DFT results

Within mBEEF, MoCo2 (space group Cmcm) (at 20 GPa) is found to have a density of states within about 0.2 eV of the Fermi energy of 0.898 states/eV per atom.